Simulation summary

formula, space group, system, functional, remark, result
B20 CoSi, P213, Sc on Co's site, RPBE, not checked against measurements, relaxation volume 14.2 Å³; strain derivative of the formation energy under tensile biaxial strain in the (001) plane -222 meV/%; formation energy change per unit tensile strain under [100] uniaxial stress -79 meV/%
unsupported (111) nanosheet comprising 4 cationic layers of orthorhombic Pca21-ZrO2, -, "c-axis polarization, per 46 Å² cell: 1 extra F⁻ on the positive side, 1 F in place of O on the negative side", r2SCAN+rVV10, not checked against measurements, average bond length of 4-fold coordinated O at the positive polar surface 2.19 Å; average Bader charge on O atoms bonded to 4 cations at the positively polarized surface -1.35 e
bare Ru(0001) surface, -, "reaction SiMe2(C2H4CF3)(NMe2) → C7H15F3NSi* + H* (by C-H scission; SiMe2(C2H4CF3)(NMe2) = (dimethylamino)dimethyl(3,3,3-trifluoropropyl)silane), in-plane cell area 1.01 nm²", r2SCAN+rVV10, not checked against measurements, reaction energy to the adsorbed products relative to the separated reactants (annealed surface) -2.45 eV
α-quartz GeO2, P3_121, "N_O center, charge -1, atom: O with 2 Ge at 1.73 to 1.80 Å, 3.0 Å from the defect", r2SCAN, -, QTAIM atomic charge of O in the ground state -1.27 e; Δq_Bader(O) relative to the pristine bulk -0.01 e